Calculated properties

At the PBEsol ΔSCF on r2SCAN+rVV10 geometries level, a surface Zn atom (bonded to 3 O, and to N of the adsorbate; 1.4 Å below the adsorbate-free surface's top heavy atom; one of 2 alike) beside intact adsorbed N2H4 on hydroxylated w-ZnO(0001) with a bridging OH coverage of 5.6 nm⁻² (coverage 0.92 per nm²) (remark: the slab has an unscreened polarization field; the slab's own field lowers the top's lines by roughly 0.2 eV against the substrate's; a bond of the surface opens) shows a Zn 2p3/2 binding energy shift relative to the substrate peak of 0.37 eV.